Q: What does r2SCAN give for SrScIn (P4/nmm)?
A: The interband ε2 (0.5 eV) is 19, the interband ε2 (0.75 eV) is 23, the interband ε2 (1 eV) is 31, the interband ε2 (1.25 eV) is 19, the interband ε2 (1.5 eV) is 18 and the interband ε2 (2 eV) is 15.

Q: What does r2SCAN give for LaZn9Ga3 (C2/m)?
A: The interband ε2 (3 eV) is 15 and the interband ε2 (5 eV) is 4.6.

Q: What does r2SCAN give for Mn2LuSi2 (#139)?
A: The interband ε2 (0.5 eV) is 32, the interband ε2 (0.75 eV) is 32, the interband ε2 (1 eV) is 28, the interband ε2 (1.25 eV) is 23, the interband ε2 (1.5 eV) is 24 and the interband ε2 (2 eV) is 18.

Q: What does r2SCAN give for PdRbH3 (#194)?
A: The interband ε2 (3 eV) is 0.20 and the interband ε2 (5 eV) is 1.6.

Task: estimate the r2SCAN result for Ni4Y2AsP3 (#115).
Answer: interband ε2 (0.5 eV) 60, interband ε2 (0.75 eV) 53, interband ε2 (1 eV) 35, interband ε2 (1.25 eV) 18, interband ε2 (1.5 eV) 17 and interband ε2 (2 eV) 16

Q: What does r²SCAN+rVV10 give for Sr2PtAs3 (Fmmm)?
A: The interband ε2 (0.5 eV) is 22, the interband ε2 (0.75 eV) is 16, the interband ε2 (1 eV) is 8.0, the interband ε2 (1.25 eV) is 8.6, the interband ε2 (1.5 eV) is 9.3 and the interband ε2 (2 eV) is 12.

Q: What does r2SCAN give for Ca2Zn6Si3 (P-62m)?
A: The interband ε2 (3 eV) is 28 and the interband ε2 (5 eV) is 7.0.

Q: What does r2SCAN give for BaAgGa2Ge (Imm2)?
A: The interband ε2 (0.5 eV) is 50, the interband ε2 (0.75 eV) is 38, the interband ε2 (1 eV) is 23, the interband ε2 (1.25 eV) is 22, the interband ε2 (1.5 eV) is 19 and the interband ε2 (2 eV) is 23.

Task: estimate the r2SCAN result for Zn3Ag (#187).
Answer: interband ε2 (3 eV) 14 and interband ε2 (5 eV) 1.9

Task: estimate the r2SCAN result for Ru2Tb3Ge3 (#63).
Answer: interband ε2 (3 eV) 13 and interband ε2 (5 eV) 8.9

Task: estimate the r²SCAN+rVV10 result for rock-salt lutetium bismuthide.
Answer: interband ε2 (0.5 eV) 9.2, interband ε2 (0.75 eV) 3.5, interband ε2 (1 eV) 1.3, interband ε2 (1.25 eV) 13, interband ε2 (1.5 eV) 15 and interband ε2 (2 eV) 15

Task: estimate the r²SCAN+rVV10 result for ordered YTe0.25Se0.75 (#194).
Answer: interband ε2 (0.5 eV) 100, interband ε2 (0.75 eV) 43, interband ε2 (1 eV) 23, interband ε2 (1.25 eV) 27, interband ε2 (1.5 eV) 16 and interband ε2 (2 eV) 3.9

Task: estimate the r2SCAN result for InPtPdY (#164).
Answer: interband ε2 (3 eV) 8.6 and interband ε2 (5 eV) 7.9

Q: What does r2SCAN give for Ga2Mg3Sr4 (#12)?
A: The interband ε2 (0.5 eV) is 78, the interband ε2 (0.75 eV) is 54, the interband ε2 (1 eV) is 37, the interband ε2 (1.25 eV) is 27, the interband ε2 (1.5 eV) is 19 and the interband ε2 (2 eV) is 11.

Q: What does r2SCAN give for RuCaSb2 (#129)?
A: The interband ε2 (3 eV) is 6.8 and the interband ε2 (5 eV) is 9.0.

Task: estimate the r2SCAN result for Al2ZnAgMg (#107).
Answer: interband ε2 (0.5 eV) 92, interband ε2 (0.75 eV) 56, interband ε2 (1 eV) 20, interband ε2 (1.25 eV) 14, interband ε2 (1.5 eV) 14 and interband ε2 (2 eV) 31

Task: estimate the r2SCAN result for Ti3In (Pm-3m).
Answer: interband ε2 (0.5 eV) 14, interband ε2 (0.75 eV) 29, interband ε2 (1 eV) 32, interband ε2 (1.25 eV) 30, interband ε2 (1.5 eV) 32 and interband ε2 (2 eV) 24

Task: estimate the r2SCAN result for Sc3NiPt2In3 (P-62m).
Answer: interband ε2 (3 eV) 13 and interband ε2 (5 eV) 8.4

Task: estimate the r2SCAN result for Rh2Ca2GeSi (#99).
Answer: interband ε2 (3 eV) 9.7 and interband ε2 (5 eV) 6.3

Task: estimate the r2SCAN result for Al2Pd8Ti (#71).
Answer: interband ε2 (0.5 eV) 54, interband ε2 (0.75 eV) 40, interband ε2 (1 eV) 31, interband ε2 (1.25 eV) 28, interband ε2 (1.5 eV) 34 and interband ε2 (2 eV) 30

Task: estimate the r2SCAN result for IrRu3Sc2 (#194).
Answer: interband ε2 (3 eV) 19 and interband ε2 (5 eV) 8.5

Q: What does r2SCAN give for Ba2Pd4BiAs3 (P-4m2)?
A: The interband ε2 (0.5 eV) is 87, the interband ε2 (0.75 eV) is 36, the interband ε2 (1 eV) is 30, the interband ε2 (1.25 eV) is 19, the interband ε2 (1.5 eV) is 13 and the interband ε2 (2 eV) is 6.5.

Task: estimate the r2SCAN result for IrHf4Si (#124).
Answer: interband ε2 (3 eV) 11 and interband ε2 (5 eV) 9.4

Q: What does r2SCAN give for InPt3Ca2Ge4 (#115)?
A: The interband ε2 (0.5 eV) is 58, the interband ε2 (0.75 eV) is 39, the interband ε2 (1 eV) is 22, the interband ε2 (1.25 eV) is 15, the interband ε2 (1.5 eV) is 15 and the interband ε2 (2 eV) is 11.